Calculated properties

Q: What does vdW-DF3-opt1 give for the MgRhNiIn(110) surface [F-43m, no. 216] (4.4 Å thick layer)?
A: The density of electronic states g(E) within roughly 0.2 eV on either side of the Fermi level is 0.599 states/eV per atom.

Task: estimate the SOGGA result for the LaPdNiGe2(100) surface [P4/nmm, no. 129] (8.4 Å thick layer).
Answer: density of electronic states g(E) within roughly 0.2 eV on either side of the Fermi level 0.477 states/eV per atom